DFT results

Crystal & Symmetry & System & Theory & Remark & Result & measured \\
\hline
CrB3 & R-3m & - & HSE06 & - & enthalpy of formation 0.00 eV per atom & - \\
FePd2Cu & P4/mmm & -1.5% strain applied along the [001] axis & PBEsol & - & V/N 13.1 Å3/atom & - \\
Ag2CdSiSeTe3 & Cm & - & HISS & - & calculated lowest direct band-gap energy E_dir 1.480 eV; shear modulus (VRH average) 16.55 GPa; Young's modulus (Voigt–Reuss–Hill average) 44.41 GPa; isotropic Poisson ratio (VRH) 0.341; aggregate compressional wave velocity VP 3.474 km s⁻¹; S-wave velocity of the polycrystalline material 1.705 km s⁻¹ & - \\
NbRuAs & F-43m & - & PET-OMat-S+D3(BJ) (machine-learned potential) & without LO-TO splitting & top zone-centre optical mode 252 cm^-1 & - \\
Zn4SSe2Te & P-4m2 & - & HSE06 & - & calculated energy gap 2.16 eV & - \\
MgZn2SSe2 & Imm2 & - & PBEsol & - & V/N 22.5 Å3/atom & - \\
La2ZnIn3 & Cm & - & PBEsol & - & V/N 25.8 Å3/atom & - \\
La2SH4 & R-3m & - & PBEsol & - & V/N 14.1 Å3/atom & - \\
YTaGe & P4/nmm & cell parameters taken from YZrGe & HSE06 & - & calculated energy gap 0.00 eV & - \\
zircon-type LuPO4 & I41/amd & at 4 GPa & DD-RSH-CAM+SOC & - & calculated lowest direct band-gap energy E_dir 10.39 eV & LuPO4 (I41/amd) at ambient pressure: band gap = 8.3 eV \\
LiPS & P21/m & - & WC & doubtful: it includes the strain energy of another functional's geometry & enthalpy of formation -0.66 eV per atom & - \\
NaBC & P63/mmc & - & HSEsol & - & calculated lowest direct band-gap energy E_dir 1.764 eV & - \\
Li2CdSiSe4 & I-4 & -2.4% strain applied along the [100] axis & HSE06 & - & calculated lowest direct band-gap energy E_dir 3.427 eV; E_strained − E_unstrained 1.330 meV/atom; uniaxial stress (tension positive) -0.714 GPa & - \\
CaCd2PdPt & Cmcm & - & HSEsol & doubtful & DOS within ~0.2 eV of EF 0.268 states/eV per atom & - \\
W3Ta & Pmm2 & - & HSE06 & without LO-TO splitting & top zone-centre optical mode 242 cm^-1 & - \\
Zr3TiSe2Te6 & P2/m & - & HSE06+D3(BJ) & - & enthalpy of formation -1.10 eV per atom & - \\